Simulation summary

[HSEsol] SiO2, film with its surfaces parallel to the (001) planes, roughly 9 angstroms thick: theoretical band-gap energy = 5.20 eV